Calculated properties

When InSb2Se in P-1 is calculated with GGA-PBEsol, the lattice constant a is 4.124 Å, the lattice constant b is 7.039 Å, the lattice constant c is 8.801 Å, the density is 5.920 g/cm³ and the mean distance to the nearest neighbour is 2.755 Å.

We ran r²SCAN on Ba2CaTaO6 in C2/m (+0.5% biaxial strain in the (001) plane) and found that its lattice constant a is 10.47 Å, its lattice constant b is 6.034 Å, its lattice constant c is 6.044 Å, its density is 6.331 g/cm³, its mean distance to the nearest neighbour is 2.172 Å and its shortest distance from Ta to its first shell of neighbours is 1.991 Å.

We ran HSE06+D3 on ordered Sb2AsTe0.5S1.5 in Cm (-1.6% uniaxial strain along [010]) and found that its lattice constant a is 11.06 Å, its lattice constant b is 3.933 Å, its lattice constant c is 12.80 Å, its density is 5.573 g/cm³, its mean distance to the nearest neighbour is 2.501 Å and its shortest distance from Sb to its first shell of neighbours is 2.419 Å.

When MgCdTe2 in Amm2 (+2% uniaxial strain along [010]) is calculated with HSE, the lattice constant a is 4.654 Å, the lattice constant b is 9.509 Å, the lattice constant c is 12.85 Å, the density is 4.578 g/cm³, the mean distance to the nearest neighbour is 2.817 Å and the shortest distance from Te to its first shell of neighbours is 2.801 Å.

When Sc2Cu2Al2InSn in Cmmm is calculated with r²SCAN, the lattice constant a is 8.231 Å, the lattice constant b is 8.320 Å, the lattice constant c is 4.152 Å, the density is 5.893 g/cm³, the mean distance to the nearest neighbour is 2.895 Å and the shortest distance from Sc to its first shell of neighbours is 2.924 Å.

When ordered VPtSe2.5Te1.5 in P3m1 (spins alternating (0001) planes) is calculated with rev-vdW-DF2, the lattice constant a is 3.744 Å, the lattice constant c is 22.34 Å, the density is 7.776 g/cm³ and the mean distance to the nearest neighbour is 2.578 Å.

When Ir3CuAl6 in P3m1 (-1% biaxial strain in the (0001) plane) is calculated with r²SCAN, the lattice constant a is 4.122 Å, the lattice constant c is 10.32 Å, the density is 8.770 g/cm³, the mean distance to the nearest neighbour is 2.489 Å, the shortest distance from Al to its first shell of neighbours is 2.434 Å and the longest distance from Al to its first shell of neighbours is 3.134 Å.

In the lab, unstrained SSn (Pnma) shows a density of 5.08 g/cm³ (288 to 298 K). When β-SSn in Cmcm (+1% biaxial strain in the (010) plane) is calculated with r²SCAN, the lattice constant a is 4.127 Å, the lattice constant b is 11.75 Å, the lattice constant c is 4.130 Å, the density is 5.000 g/cm³, the mean distance to the nearest neighbour is 2.563 Å and the shortest distance from Sn to its first shell of neighbours is 2.563 Å.